Calculated properties

* TaNbP2 (space group Imm2), Imm2 order with 17% unlike pairs: DFT-LDA E − E(Imm2 order, 33% unlike pairs) 0.206 meV atom⁻¹